DFT results

r2SCAN+rVV10 gives an N atom (in H7HfIN3Si; bonded to 2 H and Hf; accepting an H bond from N; one of 2 alike) of the adsorbed product of the step Hf-N-H* + SiH2I2 → Hf-N-SiH2I* + HI (earlier: HfCl4 binds at N-H and loses Cl as HCl, then NH3 replaces the grafted group's Cl with NH2, releasing HCl (three times)) on β-Si3N4(0001) with 6.0 NH2 and 6.0 NH per nm² (coverage 0.67 per nm²) (remark: the product may have lower forms) an interatomic distance between bonded N and H atoms of 1.01 angstrom, an interatomic distance between bonded N and Hf atoms of 2.13 angstrom, an acceptor···H separation in the H bond accepted from N–H of 2.14 angstrom and a perpendicular height above the outermost heavy atom of the adsorbate-free substrate of 2.2 angstrom.